DFT results

| crystal | case | theory | remark | result |
|---|---|---|---|---|
| Si(100)(2×1)-H, one H atop each dimer atom | etch step (*Si)2(*SiH)SiF + HF(g) → (*Si)(*SiH)SiF2 + *SiH (HF breaking the Si-Si back bond), surface unit cell of 1.18 nm² | transition-state theory on ωB97M-V//r²SCAN+rVV10 | r2SCAN+rVV10 missed its lab check on barriers | common logarithm of the reaction frequency per free site in s⁻¹ at 25 °C, gas supplied at 1 Torr -19.5; common logarithm of the reaction frequency per free site in s⁻¹ at 250 °C, gas supplied at 1 Torr -9.8; common logarithm of the reaction frequency per free site in s⁻¹ at 600 °C, gas supplied at 1 Torr -4.5; log10 of the surface reaction rate constant in s⁻¹ at 25 °C, from the adsorbed state -15.6; log10 of the surface reaction rate constant in s⁻¹ at 250 °C, from the adsorbed state -3.6; log10 of the surface reaction rate constant in s⁻¹ at 600 °C, from the adsorbed state 2.8 |
| a-GaZnO (Ga:Zn = 1:1) | Zn atom (bonded to 4 O at 1.84 to 2.18 Å), pristine structure from quench run 1 | r²SCAN with semicore states | such values missed their lab check; a learned potential made the glass | electric quadrupole interaction constant C_Q(⁶⁷Zn) 30.8 MHz |